| compound | symmetry | system | functional | result | observed |
|---|---|---|---|---|---|
| monoclinic Hg₈Mo₃O₁₃ (mercury molybdenum oxide) | P2/c | - | r2SCAN+rVV10 | volume 16.8 Å³ per atom | - |
| hexagonal Y₃O₂NS | P6₃mc | wavelength: 266, thickness: 1000, diameter: 30, bias: 2, gap: HSE06, bands: semilocal | a photodiode's simulation (drift-diffusion, with HSE06's gap and AMSET on r2SCAN's bands) | photodiode bandwidth 3.70 GHz; quantum efficiency at 266 nm 100 %; bandwidth-efficiency product 3.70 GHz; saturation current density 752.8 A/cm² | - |
| AgNbO3 | R3c | - | DD-RSH-CAM with spin-orbit coupling | calculated band gap 4.16 eV | AgNbO3 (phase not stated): band gap 2.86 eV |
| rhombohedral NiZrB₂O₆ | R3̄ | - | r²SCAN | density 4.57 g/cm³; energy above competing phases 17 meV/atom; cohesive energy 6.61 eV/atom | - |
| orthorhombic Ni₄Nb₂O₉ (nickel niobium oxide) | Pnna | - | r2SCAN+U | largest atomic moment 1.68 μB; magnetisation 0.00 T; lead of parallel spins over the best other order -15 meV per magnetic atom | - |
| zircon-type lutetium orthovanadate | I4₁/amd | - | HSE06 | calculated band gap 4.48 eV | band gap 3.8 eV (single crystal) |
| Zr2Ni | Fd-3m | - | r²SCAN | density 7.08 g/cm³; cohesive energy 5.56 eV/atom; states at Fermi level 1.354 per eV per atom | Zr2Ni (I4/mcm): density 7.234 g/cm³ (single crystal, 293 K) |
| rhombohedral Ca₄Ta₃NbN₈ (calcium tantalum niobium nitride) | R3̄m | - | PBEsol with the coupling to phonons | Sommerfeld coefficient γ 22.71 mJ/(mol K²) | - |
| rhombohedral Zn₂Sn₃Te₅ (zinc tin telluride) | R3m | temperature: 300 | r2SCAN+rVV10 | lattice thermal conductivity along c at 300 K by the Boltzmann equation in r2SCAN 0.90 W/(m K) | - |
| orthorhombic ordered ReSe₀.₅S₁.₅ | Imm2 | - | vdW-DF-cx | calculated band gap 0.57 eV | - |
| rhombohedral Ge₃Se₄ | R3̄m | - | optB86b-vdW | energy of formation -0.22 eV per atom | - |
| trigonal Al₂KGeAs | P3m1 | - | r2SCAN+rVV10 | net moment 0.00 μB per atom | - |
| monoclinic Ag₂ZnO₂ (silver zinc oxide) | C2/c | - | r²SCAN | lattice thermal conductivity in its best direction at 300 K by the Boltzmann equation in r2SCAN 4.81 W/(m K) | - |
| rhombohedral Mg₃Al₃N₅ (magnesium aluminum nitride) | R3m | - | HSE06 | calculated least direct gap 3.39 eV; density 3.03 g/cm³; energy above competing phases 70 meV/atom | Mg3Al3N5 (hexagonal): density 3.05 g/cm³ |
| trigonal In₇Se₂S₇ | P3m1 | - | r2SCAN+rVV10 | least plasma energy over polarisations 0.32 eV; ratio of the second-greatest to the greatest of the three principal plasma energies 1; share of sunlight that a flat surface absorbs 73 %; transmittance of daylight through a film 200 nm thick 23 %; plasmonic quality −ε1/ε2 at 555 nm 0.00; reflectance at 555 nm 22 % | - |
| tetragonal La₂Cu₃Ga₅ intermetallic | P4mm | - | r²SCAN | energy of formation -0.52 eV per atom | - |
| Ga2AlN3 | Imm2 | - | r²SCAN | shear modulus 119 GPa; Young's modulus 297 GPa | - |
| rhombohedral FeRh₃O₆ (iron rhodium oxide) | R3 | - | r2SCAN+U, with PBEsol+U's ε∞ | highest vibration at Γ, with the longitudinal shift 630 cm⁻¹ | - |
| hexagonal ScTi₂B₆ (scandium titanium boride) | P6/mmm | (0001)-oriented surface | r²SCAN | surface energy 3.58 J/m² | - |
| orthorhombic diniobium nitride | Pnnm | - | r²SCAN | shear modulus 130 GPa; Young's modulus 336 GPa | - |
| Zn3Si2O7 | C2221 | temperature: 300 | Boltzmann equation in r2SCAN | mean lattice thermal conductivity in r2SCAN at 300 K 10.5 W/(m K); lattice thermal conductivity in its worst direction at 300 K by the Boltzmann equation in r2SCAN 8.74 W/(m K); ratio of the best direction's lattice thermal conductivity to the worst's at 300 K by the Boltzmann equation in r2SCAN 1.34; mean width of the phonons, as a share of their frequency, at 300 K by the Boltzmann equation in r2SCAN 1.34 %; share of the lattice thermal conductivity that is tunnelling between modes at 300 K by the Boltzmann equation in r2SCAN 2.35 % | - |
| monoclinic Na₄WO₅ (sodium tungsten oxide) | P2₁/c | temperature: 300 | Boltzmann equation in r2SCAN | mean lattice thermal conductivity in r2SCAN at 300 K 2.65 W/(m K); lattice thermal conductivity in its worst direction at 300 K by the Boltzmann equation in r2SCAN 2.28 W/(m K); ratio of the best direction's lattice thermal conductivity to the worst's at 300 K by the Boltzmann equation in r2SCAN 1.31; mean width of the phonons, as a share of their frequency, in r2SCAN at 300 K 3.4 %; share of the lattice thermal conductivity that is tunnelling between modes at 300 K by the Boltzmann equation in r2SCAN 17.63 % | - |
| monoclinic Al₂Ca₃Ge₃O₁₂ | C2 | - | r²SCAN | volume 11.9 Å³ per atom | - |
| trigonal AlZnNOF₆ | P3 | - | the Bethe-Salpeter equation for an X-ray absorption spectrum (on r2SCAN's bands) | cross-section at the first peak of the N K edge by the Bethe-Salpeter equation 17.19 Mb | - |